compound & space group & functional & wavelength (dip in reflectance) [nm] & reflectance (dip in reflectance) [%] \\
\hline
orthorhombic Li$_{13}$Si$_4$ & Pbam, no. 55 & DFT-r2SCAN & 420 & 37 \\